Within r2SCAN-L, C14 Laves phase TiCr₂ (-2.25% (10-10) biaxial strain) is found to have a calculated E_g of 0.0 eV. InGa₅Te₃Se₃ in Cm (under 1 GPa pressure) was studied in rev-vdW-DF2, where its average volume per atom equals 27 Å³ per atom.